Calculated properties

According to r²SCAN, C substituting for N in Mn2PdN in C2/m (1 in 8) has an electronic DOS in a window of about ±0.4 eV centered on the Fermi energy of 0.415 states/eV per atom, a spin polarisation of the electronic states near the Fermi level of 3.35 %, a net spin magnetic moment per cell of 0.442 μB and a maximum local spin moment of 3.607 μB.
According to GGA-PBEsol, orthorhombic Sc5As3Se3 in Pmm2, No. 25 has a Debye temperature (elastic) of 119.7 K.
According to HSE06, monoclinic PtPd3Ag2 in P2_1/m, No. 11 has an electronic DOS in a window of about ±0.4 eV centered on the Fermi energy of 0.630 states/eV per atom.
At the r²SCAN level, a (100) slab of tetragonal Ir4CuGa3 in I4/mmm, No. 139 (6.4 Å film) shows an electronic DOS in a window of about ±0.2 eV centered on the Fermi energy of 0.563 states/eV per atom.
At the optB88-vdW level, a manganese atom occupying a copper lattice site in tetragonal YCuBC in P4/nmm, No. 129 (1 in 8) shows an electronic DOS in a window of about ±0.4 eV centered on the Fermi energy of 0.291 states/eV per atom.
At the GAM level, Pb2TeSe in Pmmm shows a cell volume per atom of 35.6 Å^3/atom.
According to GGA-PBEsol, cubic Ta3Pd in Pm-3n, No. 223 has a bulk modulus of 225 GPa.
At the GGA-PBEsol level, a neutral tin-on-manganese antisite (site 1 of 2) in rhombohedral MgMn2SnO6 in R3, No. 146 (40-atom cell) shows a net spin magnetic moment per cell of 29 μB and a maximum local spin moment of 3.842 μB.
According to HSE06, a (111) slab of L12 YbAl3 (9.7 Å film) has an electronic DOS in a window of about ±0.2 eV centered on the Fermi energy of 0.568 states/eV per atom.
At the HSE06 level, Pb2CdTe3 in Immm (remark: doubtful: it includes the strain energy of another functional's geometry) shows a formation energy per atom of -0.43 eV atom⁻¹.
At the BEEF-vdW level, the (101) surface of ScTi2Ga4 in I4/mmm (4.2 Å film) shows a work function Φ of 4.44 eV.
According to rVV10, tetragonal CaMgAu2 in P4/mmm, No. 123 has an electronic DOS in a window of about ±0.2 eV centered on the Fermi energy of 0.428 states/eV per atom and a mean Fermi velocity ⟨v_F⟩ of 7.572 10⁵ m/s.
At the r2SCAN+SOC level, Bi substituting for Sb in SrCu2AsSb in P4/nmm (1 in 8) shows an electronic DOS in a window of about ±0.4 eV centered on the Fermi energy of 0.336 states/eV per atom.
According to r²SCAN, a neutral Si vacancy (site 3 of 5) in SnSi5C2Ge4 in P1 (24-atom cell) has an electronic DOS in a window of about ±0.4 eV centered on the Fermi energy of 0.152 states/eV per atom.
According to r²SCAN, a (10-10) slab of hexagonal Ba2LaAg6 in P6/mmm, No. 191 (14.4 Å film) has a surface energy γ of 0.71 J/m².
At the HSE06 level, P substituting for O (site 1 of 3) in brownmillerite Sr2In2O5 in Ima2 (1 in 20) (remark: doubtful) shows a calculated largest gap near E_F of 1.322 eV.
At the r²SCAN level, Mg substituting for In in InAl4AsSb4 in R3m (1 in 4) shows a lattice parameter a of 4.325 Å, a lattice parameter c of 53.75 Å, a mean distance between the dopant and its 4 nearest neighbours of 2.743 Å and a volume change per atom of -0.542 %.
According to HSE06, a (100) slab of tetragonal Cu2MnSiS4 in I-42m, No. 121 (7.9 Å film) has a magnetization M of 0.58 Bohr magnetons per atom.
At the mBJ level, monoclinic Ga5AlN5P in Cm, No. 8 shows a calculated largest gap near E_F of 0.938 eV and a calculated E_gap (HOMO-LUMO) of 0.938 eV.
According to GGA-PBEsol, the (11-20) surface of CsAgTeCl6 in P312 (3.5 Å film) has a CBM depth below vacuum of 5.70 eV.
According to r²SCAN, a neutral zirconium-on-palladium antisite in tetragonal ZrPdIn2 in P4/mmm, No. 123 (32-atom cell, from the pure elements) has a formation enthalpy of 1.61 eV.
According to GGA-PBEsol, a (110) slab of tetragonal RuPt in P4/nmm, No. 129 (3.8 Å film) has a work function Φ of 5.48 eV.
According to PET-OMat-S (machine-learned potential), rhombohedral Hf2Ta3V2C7 in R3m, No. 160 has a bulk modulus of 273 GPa.
At the GGA-PBEsol level, orthorhombic TaVWSi6 in Fmm2, No. 42 shows a lowest zone-center optical phonon frequency (negative if imaginary) of 120.5 cm⁻¹.
According to r²SCAN, the (100) surface of Rh2O3(II)-type Fe2O3 in Pbcn (10.3 Å film) has an average nearest-neighbor distance of 1.948 Å, a z_max − z_min of the slab's atomic positions of 9.592 Å and a shortest nearest-neighbor distance of 1.855 Å.
According to r2SCAN+SOC, a neutral vacancy on the vanadium sublattice in hexagonal VPdS2 in P-6m2, No. 187 (36-atom cell, from the pure elements) (remark: doubtful: it includes the strain energy of another functional's geometry) has a formation enthalpy of 4.50 eV.
According to HSE06, cubic HfCoNiIn in F-43m, No. 216 has a magnetization M of 0.50 Bohr magnetons per atom.
At the r²SCAN level, an indium atom occupying a tin lattice site in triclinic Cu2ZnSnSSe3 in P1, No. 1 (1 in 4) shows a lattice parameter a of 5.609 Å, a lattice parameter b of 5.615 Å, a lattice parameter c of 6.883 Å, a mean distance between the dopant and its 4 nearest neighbours of 2.566 Å and a volume change per atom of -0.170 %.
According to r²SCAN, a hafnium atom occupying a tantalum lattice site in tetragonal Ta2NbGa2 in P4/mbm, No. 127 (1 in 12) has a lattice parameter a of 6.890 Å, a lattice parameter c of 3.509 Å, a mean distance between the dopant and its 6 nearest neighbours of 2.720 Å and a volume change per atom of 0.747 %.
According to GGA-PBEsol, a (11-20) slab of rhombohedral Sc4Pt2CuZn in R-3m, No. 166 (9.2 Å film) has a surface energy γ of 1.38 J/m².
According to HISS, a (010) slab of monoclinic CdHg4ZnS6 in Cm, No. 8 (18.4 Å film) has a calculated band-gap energy of 1.81 eV.
According to vdW-DF3-opt1, a sheet of rhombohedral Na2TcI6 in R-3, No. 148 (1 layer) has an electronic DOS in a window of about ±0.2 eV centered on the Fermi energy of 1.466 states/eV per atom.